alpha-Al2O3, Bi on Al's site, net spin 1 μB at charge +1 and 0 μB at charge 0; DD-r²SCAN (remark: such values missed their lab check); free-to-bound emission linewidth at 0 K (electron capture in charge state +1): 0.68 eV; emission linewidth at 0 K for hole capture by the 0 charge state: 0.63 eV
Si, Ru_{i}, net spin 1 μB at charge +1 and 2 μB at charge 0; DD-r²SCAN (remark: such values missed their lab check); free-to-bound emission linewidth at 0 K (electron capture in charge state +1): 0.05 eV